We ran LC-ωPBE-D3(BJ)/SMD//B3LYP-D4 on the aqueous cleavage of the Ti-O bond of Ti(OH)3-OTi(OH)3 (a cluster model of TiO2) by oxalic acid (3 further explicit waters, etchant at 1 mol/L, a path on which the metal first binds the new group) (remark: this method missed its lab check; the metal has fewer neighbors than in many solids, so may react far more easily than its film; the metal may hold too few waters; ωB97M-V's barriers on metals are below measured ones; forms with a further bridge, which can be much lower, were left out) and found that its Gibbs free energy barrier at 25 °C (largest rise from the reactants or any preceding minimum) is 50.0 kJ mol⁻¹ and its common logarithm of the transition-state theory (TST) rate per bond per second in 1 molar etchant at 25 °C is 4.0.
When Cl transfer to the surface (NiCl2* → NiCl* + Cl*) on the Si-terminated NiSi2(111) slab with a preadsorbed Ni layer of 15.6 atoms nm⁻² (1.15 nm² surface supercell) is calculated with RPBE//rev-vdW-DF2 (remark: the clean surface's value is doubtful), the transition-state destabilisation relative to the clean surface, both energies referenced to the gas (positive = less stable) is 0.13 eV.
When the intermediate in the aqueous cleavage of the Si-H bond of Si(SiH3)3-H (a cluster model of silicon) by HF2⁻ (1 further explicit water, etchant at 1 mol/L, associative path; at this point: adduct) is calculated with B3LYP-D4/C-PCM, the r(Si–H_leaving) is 1.491 angstrom, the Si-F bond length (entering group) is 1.934 angstrom and the ∠(new ligand–central atom–leaving group) is 85 degrees.
When V_O near the Al2O3/GaAs(001) interface (Ga-terminated GaAs) (5.9 Å into the amorphous Al2O3 from interface 2, the lower cation-terminated (001) face of GaAs against Al2O3, at a site bonded to 3 Al) is calculated with TASK (remark: one site in one model; includes a wider rearrangement of the stack; a lower structure may be missing; the same calculation in HSE06 missed its lab check), the thermodynamic charge transition level ε(+2/0) referenced to the GaAs valence band maximum is 1.48 eV.